Computed values

Formula; Space group; Functional; Formation energy [eV/atom]
Ni3PdCd2Ga2; P4/mmm; DFT-PBEsol; -0.3